First-principles data

Q: What does HISS give for nitrogen on the oxygen site with added fluorine near the interface of a-Al2O3 on a-InGaZnO4 (at a depth of 0.2 Å in amorphous InGaZnO4 from interface 1) (remark: one site in one model; a metastable level in HSE06; the glass itself may hold the carrier; its depth differs with its charge; the same calculation in HSE06 missed its lab check)?
A: The transition level above valence band of amorphous InGaZnO4 (+1/0) is 2.57 eV and the transition level above valence band of amorphous InGaZnO4 (0/-1) is 2.70 eV.

Task: estimate the HISS result for a Ga vacancy near the a-HfO2/a-InGaZnO4 heterojunction (at a depth of 1.0 Å in amorphous InGaZnO4 from interface 1) (remark: one site in one model; a metastable level in HSE06; includes a wider rearrangement of the stack; an unsure charge correction; a broken-symmetry spin state; the same calculation in HSE06 missed its lab check).
Answer: transition level above valence band of amorphous InGaZnO4 (+4/+3) 1.86 eV, transition level above valence band of amorphous InGaZnO4 (+2/+1) 2.05 eV and transition level above valence band of amorphous InGaZnO4 (+1/0) 1.25 eV

Task: estimate the TASK result for N on O's site near the interface of amorphous SiO2 on amorphous InGaZnO4 (1.3 Å into the amorphous InGaZnO4 from interface 1) (remark: one site in one model; the glass itself may hold the carrier; includes a wider rearrangement of the stack; a lower state of another sort isn't counted; an unsure charge correction; its depth differs with its charge; the same calculation in HSE06 missed its lab check).
Answer: transition level above valence band of amorphous InGaZnO4 (+5/+3) 0.93 eV